DFT results

* amorphous oxide of In and Zn in the atomic ratio 1:3, Zn atom (bonded to 4 O at 1.96 to 2.04 Å), defect-free, quenched sample 7: LAK on r2SCAN geometries (remark: such values missed their lab check; a learned potential made the glass) quadrupole coupling C_Q of ⁶⁷Zn 15.1 MHz
* amorphous oxide of In and Zn in the atomic ratio 1:5, Zn atom (bonded to 5 O; to 4 O without the defect; 2.41 Å from the defect) at interstitial H (charge -1; as a hydroxyl; nearest metals Zn at 2.4 Å, Zn at 2.4 Å, Zn at 2.7 Å, Zn at 2.7 Å and Zn at 3.0 Å): r²SCAN (remark: such values missed their lab check; a learned potential made the glass; it may ionize in a larger cell; metals trap two of the electrons, and in HSE06 such forms are almost never as stable as charge +1; includes a lasting rearrangement of the glass) quadrupole coupling C_Q of ⁶⁷Zn -7.3 MHz, field-gradient asymmetry η 0.31